Calculated properties

With HSE06-D3(BJ)//r2SCAN+rVV10 with a ωB97M-V cluster correction, we obtain for the etch step H(g) → H (on the site's own Ge), with the surface's Ge-Ge parted (the first reaction of H• near the Ge-Ge chain bond of (*Ge)(*GeH)2GeH) on H-terminated Ge(110) (one H per surface Ge atom) (1.36 nm² cell) (remark: not checked against measurements) a reaction energy (from the separated reactants to the product) of -1.02 eV.
Calculations on a Zn atom (bonded to 4 O; 3.24 Å from the defect) at an O vacancy (charge +2; the missing O was bonded to 1 Ga and 2 Zn; nearest metals Ga at 2.4 Å, Zn at 2.7 Å, Zn at 2.7 Å, Zn at 2.7 Å and Zn at 2.8 Å) in amorphous gallium zinc oxide with an atomic Ga:Zn ratio of 1:5 with LAK on r2SCAN geometries (remark: such values missed their lab check; a learned potential made the glass) yield a quadrupole coupling C_Q of ⁶⁷Zn of -9.7 MHz.
With HSE06 ΔSCF on r2SCAN+rVV10 geometries, we obtain for a C atom (in C8H25N4Ti; bonded to 3 H and N; one of 8 alike) of reacted Ti(NMe2)4 (turned into C8H25N4Ti (with H from the slab, on O)) on β-Si3N4(0001) with 6.0 OH and 6.0 NH per nm² (coverage 0.67 per nm²) (remark: its lab check passed, but had no case like this; the surface is metastable, as it has a lower form; other products may be lower) a core-level C 1s binding energy (from the vacuum level of the adsorbate-free surface, calibrated to one measured line) of 290.78 eV.
With PBEsol on rescaled r2SCAN geometries, we obtain for the V_Nb–F complex in niobium nitride Nb₂N (space group P3̄1m) (remark: not checked against measurements) a log10 of the vacancies per host atom needed to trap half of the F (100 °C) of -34.8, a log10 of the vacancies per host atom needed to trap half of the F (400 °C) of -19.5 and a log10 of the vacancies per host atom needed to trap half of the F (800 °C) of -12.3.